DFT results

With r2SCAN, we obtain for Cu₂Ag₇ (space group I4/mmm, tetragonal) a PDOS(E_F) of copper 3d orbitals per eV per atom of Cu of 0.079 and a PDOS(E_F) of silver 4d orbitals per eV per atom of Ag of 0.040.

Calculations on Y₆PN₂S₃ (space group C2/m, monoclinic) with r2SCAN yield a PDOS(E_F) of yttrium 4d orbitals per eV per atom of Y of 0.47, a PDOS(E_F) of phosphorus 3p orbitals per eV per atom of P of 0.078, a PDOS(E_F) of nitrogen 2p orbitals per eV per atom of N of 0.052 and a PDOS(E_F) of sulfur 3p orbitals per eV per atom of S of 0.065.

With r2SCAN, we obtain for Ba3Cu3Ga8 (space group Immm) a PDOS(E_F) of barium 5d orbitals per eV per atom of Ba of 0.37, a PDOS(E_F) of copper 3d orbitals per eV per atom of Cu of 0.056, a PDOS(E_F) of gallium 4s orbitals per eV per atom of Ga of 0.033 and a PDOS(E_F) of gallium 4p orbitals per eV per atom of Ga of 0.22.

Calculations on Ce₃Ga (space group Pm-3m, cubic) with r2SCAN yield a PDOS(E_F) of cerium 5d orbitals per eV per atom of Ce of 0.57, a PDOS(E_F) of cerium 4f orbitals per eV per atom of Ce of 1.41, a PDOS(E_F) of gallium 4s orbitals per eV per atom of Ga of 0.010 and a PDOS(E_F) of gallium 4p orbitals per eV per atom of Ga of 0.24.

With r2SCAN, we obtain for BaNiScS3 (space group Cmcm) a PDOS(E_F) of barium 5d orbitals per eV per atom of Ba of 0.032, a PDOS(E_F) of nickel 3d orbitals per eV per atom of Ni of 0.88, a PDOS(E_F) of scandium 3d orbitals per eV per atom of Sc of 0.12 and a PDOS(E_F) of sulfur 3p orbitals per eV per atom of S of 0.083.

Calculations on Ca2PdSb (space group P21/m) with r2SCAN+rVV10 yield a PDOS(E_F) of calcium 3d orbitals per eV per atom of Ca of 0.37, a PDOS(E_F) of palladium 4d orbitals per eV per atom of Pd of 0.13, a PDOS(E_F) of antimony 5s orbitals per eV per atom of Sb of 0.031 and a PDOS(E_F) of antimony 5p orbitals per eV per atom of Sb of 0.51.

Calculations on Ba₂NiZn₃Ge₄ (space group P-4m2, tetragonal) with r2SCAN yield a PDOS(E_F) of barium 5d orbitals per eV per atom of Ba of 0.40, a PDOS(E_F) of nickel 3d orbitals per eV per atom of Ni of 1.02, a PDOS(E_F) of zinc 3d orbitals per eV per atom of Zn of 0.014, a PDOS(E_F) of germanium 4s orbitals per eV per atom of Ge of 0.045 and a PDOS(E_F) of germanium 4p orbitals per eV per atom of Ge of 0.46.

Calculations on HfTi₂C (space group Cmmm, orthorhombic) with r2SCAN yield a PDOS(E_F) of hafnium 5d orbitals per eV per atom of Hf of 0.60, a PDOS(E_F) of titanium 3d orbitals per eV per atom of Ti of 0.98 and a PDOS(E_F) of carbon 2p orbitals per eV per atom of C of 0.11.

With r2SCAN, we obtain for Sr₂Ni₆B (space group Fm-3m, cubic) a PDOS(E_F) of strontium 4d orbitals per eV per atom of Sr of 0.11, a PDOS(E_F) of nickel 3d orbitals per eV per atom of Ni of 0.44 and a PDOS(E_F) of boron 2p orbitals per eV per atom of B of 0.12.

With r2SCAN, we obtain for La2ScCu (space group P4mm) a PDOS(E_F) of lanthanum 5d orbitals per eV per atom of La of 1.20, a PDOS(E_F) of lanthanum 4f orbitals per eV per atom of La of 0.15, a PDOS(E_F) of scandium 3d orbitals per eV per atom of Sc of 0.98 and a PDOS(E_F) of copper 3d orbitals per eV per atom of Cu of 0.10.

With r2SCAN, we obtain for Sr₂Pt₂Sn (space group Immm, orthorhombic) a PDOS(E_F) of strontium 4d orbitals per eV per atom of Sr of 0.32, a PDOS(E_F) of platinum 5d orbitals per eV per atom of Pt of 0.32, a PDOS(E_F) of tin 5s orbitals per eV per atom of Sn of 0.039 and a PDOS(E_F) of tin 5p orbitals per eV per atom of Sn of 1.04.

With r2SCAN+rVV10, we obtain for Pt₂InTe₃ (space group P-3m1, trigonal) a PDOS(E_F) of platinum 5d orbitals per eV per atom of Pt of 0.17, a PDOS(E_F) of indium 5s orbitals per eV per atom of In of 0.093, a PDOS(E_F) of indium 5p orbitals per eV per atom of In of 0.36, a PDOS(E_F) of tellurium 5s orbitals per eV per atom of Te of 0.029 and a PDOS(E_F) of tellurium 5p orbitals per eV per atom of Te of 0.19.

Calculations on Mo₁₀Si₅P (space group I422, tetragonal) with r2SCAN yield a PDOS(E_F) of molybdenum 4d orbitals per eV per atom of Mo of 0.91, a PDOS(E_F) of silicon 3p orbitals per eV per atom of Si of 0.086 and a PDOS(E_F) of phosphorus 3p orbitals per eV per atom of P of 0.093.

With r2SCAN, we obtain for Zr₄V₄Ni₃Ru (space group Amm2, orthorhombic) a PDOS(E_F) of zirconium 4d orbitals per eV per atom of Zr of 0.66, a PDOS(E_F) of vanadium 3d orbitals per eV per atom of V of 0.91, a PDOS(E_F) of nickel 3d orbitals per eV per atom of Ni of 0.49 and a PDOS(E_F) of ruthenium 4d orbitals per eV per atom of Ru of 0.25.

Calculations on TaPdAu (space group Imm2, orthorhombic) with r2SCAN yield a PDOS(E_F) of tantalum 5d orbitals per eV per atom of Ta of 0.74, a PDOS(E_F) of palladium 4d orbitals per eV per atom of Pd of 0.21 and a PDOS(E_F) of gold 5d orbitals per eV per atom of Au of 0.075.

With r2SCAN, we obtain for Ca₂Zn₆Si₃ (space group P-62m, hexagonal) a PDOS(E_F) of calcium 3d orbitals per eV per atom of Ca of 0.34, a PDOS(E_F) of zinc 3d orbitals per eV per atom of Zn of 0.007 and a PDOS(E_F) of silicon 3p orbitals per eV per atom of Si of 0.17.